Simulation summary

Cs2In2As2O [C2/m], (110) surface, 12.1 Å film by SCAN (remark: doubtful: it includes the strain energy of another functional's geometry) → surface energy 0.4 J/m²